[PBE0-D3(BJ)/SMD//B3LYP-D4 with no outer waters] the aqueous equilibrium [Cu(H2O)6]²⁺ + C10H12N2O8⁴⁻ ⇌ [Cu(C10H12N2O8)]²⁻ + 6 H2O, ligand, in any protonation state: ethylenediaminetetraacetate (remark: the same calculation in ωB97M-V/SMD missed its lab check; the method's mean absolute error on like measurements is 8.8 log units): log stability constant (log₁₀ K) at 25 °C = 50.2
[r²SCAN-D4/SMD//B3LYP-D4 with 12 explicit outer waters] the aqueous equilibrium [Cd(H2O)7]²⁺ + C2H7NO ⇌ [Cd(C2H7NO)(H2O)4]²⁺ + 3 H2O, ligand, in any protonation state: ethanolamine (remark: the same calculation in ωB97M-V/SMD missed its lab check; the method's mean absolute error on like measurements is 1.9 log units): log stability constant (log₁₀ K) at 25 °C = 4.8
[ωB97M-V/SMD//B3LYP-D4 with 12 explicit outer waters] ligand exchange reaction [Zn(H2O)6]²⁺ + C5H5N → [Zn(C5H5N)(H2O)5]²⁺ + H2O in water, ligand, in any protonation state: pyridine (remark: this method missed its lab check; the method's mean absolute error on like measurements is 1.8 log units): log stability constant (log₁₀ K) at 25 °C = 3.5, standard Gibbs free energy of reaction at 25 °C = -20.0 kJ/mol
[ωB97M-V/SMD//B3LYP-D4 with no outer waters] ligand substitution in water ([Cu(H2O)4]⁺ + C2H2O2S²⁻ ⇄ [Cu(C2H2O2S)(H2O)2]⁻ + 2 H2O), ligand, in any protonation state: thioglycolate (remark: this method missed its lab check; the method's mean absolute error on like measurements is 8.1 log units): log stability constant (log₁₀ K) at 25 °C = 21.2, standard Gibbs free energy of reaction at 25 °C = -121.2 kJ/mol